H2 adsorbed on Ru(10-15) precovered with 2.4 acac per nm², 1.69 nm² cell, acac: acetylacetonate by rev-vdW-DF2 (remark: this method missed its lab check on clean surfaces; it may split as it lands; the clean surface's cell may differ in width) -> adsorption energy relative to that on the clean surface (positive = destabilized) 0.09 eV